Computed values

## In2SSeTe in Cm
LDA results
DOS near EF (about ±0.2 eV): 0.302 states/eV per atom

## Li2BaMg2Si2 in No. 166
r²SCAN results
DOS near EF (about ±0.2 eV): 0.076 states/eV per atom

## YScCr2O8 in I-4m2, (100) surface, 6.9 Å film
GGA-PBEsol results
DOS near EF (about ±0.2 eV): 0.643 states/eV per atom
spin polarization near the Fermi level: 99.52 %
maximum site-projected spin moment: 0.784 μB

## LaRhIn2(001) surface in No. 63, film thickness 7.9 Å
HSE results
DOS near EF (about ±0.2 eV): 0.519 states/eV per atom

## Ti2CoGa in P4/mmm, (110) surface, 9.8 Å film
HSE results
DOS near EF (about ±0.2 eV): 0.524 states/eV per atom

## Ir3Al4(0001) surface in No. 166, film thickness 20.2 Å
mBEEF results
DOS near EF (about ±0.2 eV): 0.437 states/eV per atom

## CaAuZn2(010) surface in No. 63, film thickness 9.9 Å
LDA results
remark: doubtful
DOS near EF (about ±0.2 eV): 0.580 states/eV per atom

## TiIr2Ga(100) surface in No. 139, film thickness 8.1 Å
GGA-PBEsol results
remark: doubtful
DOS near EF (about ±0.2 eV): 0.664 states/eV per atom

## Fe3Ni4(010) surface in No. 71, film thickness 8.8 Å
GGA-PBEsol results
DOS near EF (about ±0.2 eV): 1.036 states/eV per atom
spin polarization near the Fermi level: -59.76 %
maximum site-projected spin moment: 2.860 μB

## Nb2WMoC4(11-20) surface in No. 156, film thickness 7.4 Å
HSE results
DOS near EF (about ±0.2 eV): 0.382 states/eV per atom

## Zr6AlAs2, (10-10)-oriented film, thickness: approx. 13 Å, indexing: ordered cell, substitution: Sc for outermost Zr
HSE results
DOS near EF (about ±0.2 eV): 0.509 states/eV per atom

## NiPS(100) surface in No. 14, film thickness 11.0 Å
GGA-PBEsol results
DOS near EF (about ±0.2 eV): 0.618 states/eV per atom

## MnFe3Co, (010)-oriented film, thickness: approx. 8 Å, indexing: ordered cell, substitution: Ni for outermost Mn
HISS results
DOS near EF (about ±0.2 eV): 0.245 states/eV per atom
spin polarization near the Fermi level: -8.27 %
maximum site-projected spin moment: 3.761 μB

## HfZr2Ga2(101) surface in No. 127, film thickness 11.5 Å
optB88-vdW results
DOS near EF (about ±0.2 eV): 1.040 states/eV per atom

## Ta2Au(010) surface in No. 69, film thickness 10.6 Å
HSE results
DOS near EF (about ±0.2 eV): 0.684 states/eV per atom

## ErAu4 in No. 87
LDA results
DOS near EF (about ±0.2 eV): 3.746 states/eV per atom
spin polarization near the Fermi level: -91.47 %
maximum site-projected spin moment: 2.522 μB

## Co4ZnGa3(10-10) surface in No. 166, film thickness 3.5 Å
r²SCAN results
DOS near EF (about ±0.2 eV): 0.514 states/eV per atom
spin polarization near the Fermi level: -5.04 %
maximum site-projected spin moment: 1.971 μB

## Zr4NiGa(100) surface in No. 97, film thickness 10.0 Å
GGA-PBEsol results
DOS near EF (about ±0.2 eV): 1.241 states/eV per atom

## TiPd2(001) surface in No. 139, film thickness 4.3 Å
BEEF-vdW results
DOS near EF (about ±0.2 eV): 1.023 states/eV per atom

## Mg3Ga2Al, (010)-oriented film, ~7 Å thick ({001} of the parent tetragonal lattice), outermost Mg replaced by In
LDA results
remark: doubtful
DOS near EF (about ±0.2 eV): 0.430 states/eV per atom

## Zr2TiZn3 in P4/mmm, (101) surface, 12.2 Å film
HSE results
DOS near EF (about ±0.2 eV): 0.658 states/eV per atom

## Cu5Al2Si(100) surface in No. 139, film thickness 3.8 Å
r²SCAN+D4 results
DOS near EF (about ±0.2 eV): 0.425 states/eV per atom

## SrIr2CuGa4(11-20) surface in No. 166, film thickness 10.6 Å
vdW-DF-cx results
DOS near EF (about ±0.2 eV): 0.466 states/eV per atom

## Zr2TiN2(100) surface in No. 12, film thickness 9.2 Å
HSE results
DOS near EF (about ±0.2 eV): 0.551 states/eV per atom

## TiTa2Ru4Al in P4/mmm, (110) surface, 6.6 Å film
HSEsol results
DOS near EF (about ±0.2 eV): 0.486 states/eV per atom

## Ag3Cu4(010) surface in No. 8, film thickness 6.9 Å
GGA-PBEsol results
DOS near EF (about ±0.2 eV): 0.316 states/eV per atom

## V5W4Ru, (101)-oriented film, approximately 9 Å thick, {510} in cubic notation, with niobium replacing the outermost vanadium
LDA results
DOS near EF (about ±0.2 eV): 0.953 states/eV per atom

## ZrNiGe in No. 186
r²SCAN+rVV10 results
DOS near EF (about ±0.2 eV): 0.248 states/eV per atom

## TiW2Mn in P4/nmm, (100) surface, 4.3 Å film
GGA-PBEsol results
remark: doubtful
DOS near EF (about ±0.2 eV): 1.250 states/eV per atom

## La2AgCu(110) surface in No. 26, film thickness 3.7 Å
BEEF-vdW results
DOS near EF (about ±0.2 eV): 1.755 states/eV per atom

## NbMoPt4 in No. 47
r²SCAN results
DOS near EF (about ±0.2 eV): 0.561 states/eV per atom

## Y4TaN5(110) surface in No. 79, film thickness 15.8 Å
r²SCAN results
DOS near EF (about ±0.2 eV): 0.359 states/eV per atom